DFT results

ATS-structured SiO2 at a temperature of 314 K and a pressure of 3 bar, pure-component SF6 | r2SCAN-D4 | Q_ads: 38.6 kJ/mol